{"formula": "tetragonal BeCdO2", "sg": "I-42d, no. 122", "xc": "DFT-PBEsol", "volume [Å³/atom]": 10.3}
{"formula": "AlCu2", "case": "film, in (001) orientation,, about 11 Å thick, with Ag for the outermost Al", "xc": "DFT-HSE06", "work function [eV]": 4.08}
{"formula": "hexagonal O11SrTa4", "sg": "P6_322, no. 182", "case": "Mn at the Ta position (site 2 of 2), 1 in 8", "xc": "DFT-r2SCAN", "substitution energy [eV]": 6.64}
{"formula": "Mn3C2", "sg": "R-3c", "case": "(0001) surface, 8.8 Å film", "xc": "DFT (LDA)", "work function [eV]": 5.41}
{"formula": "monoclinic FH11Sc4", "sg": "Cm, no. 8", "case": "neutral H vacancy (site 7 of 11), 32-atom cell, from the pure elements", "xc": "r2SCAN+D3(BJ)", "remark": "doubtful: a label or description may not fit the structure that was computed", "formation energy [eV]": 0.36}
{"formula": "rhombohedral AlS2Sn", "sg": "R-3m, no. 166", "case": "(11-20) slab, 3.5 Å film", "xc": "DFT-PBEsol", "calculated band gap [eV]": 0.00}
{"formula": "tetragonal AlRh6V", "sg": "P4/mmm, no. 123", "xc": "DFT-HSE06", "density of states within about 0.4 eV of the Fermi level [states/eV per atom]": 0.493}
{"formula": "cubic AsMnMo", "sg": "F-43m, no. 216", "xc": "PET-OMat-S (machine-learned potential)", "remark": "without LO-TO splitting", "highest zone-center phonon frequency [cm-1]": 302}